DFT results

Crystal  Space group  System  Functional  Remark  Result  expt.
trigonal CaMgZn₂O₂S₂  P3m1, #156  1 + 1 superlattice  r²SCAN  -  hole mass (harmonic mean over directions) 0.542 m_e  -
cubic Rb₂ZrI₆  Fm3̄m, #225  -  HSE  doubtful  hole mass (harmonic mean over directions) 0.926 m_e  -
gallium(III) nitride  -  -  AK13  -  hole mass (harmonic mean over directions) 0.514 m_e  hole mass = 0.8 m_e (wurtzite)
orthorhombic AlGaTe₃  Imm2, #44  1 + 1 superlattice  SOGGA  -  hole mass (harmonic mean over directions) 0.284 m_e; median energy of the optical transitions 4.177 eV  -
orthorhombic B₂AsP  Pmc2₁, #26  -  GFN1-xTB (tight binding)  -  hole mass (harmonic mean over directions) 0.277 m_e  -
LaYTa2O8  P2/c  2 + 2 superlattice  r²SCAN  -  hole mass (harmonic mean over directions) 2.191 m_e  -
MgSnPAs  Cc  -  r²SCAN  -  hole mass (harmonic mean over directions) 0.254 m_e  -
monoclinic In₂SeSH₂  Pm, #6  2 + 2 superlattice  rev-vdW-DF2  -  hole mass (harmonic mean over directions) 2.344 m_e  -